| formula | space group | method | remark | ΔE_f [eV/atom] |
|---|---|---|---|---|
| Sn4SiGe3 | P3m1 | AM05 | doubtful: it includes the strain energy of another functional's geometry | 0.06 |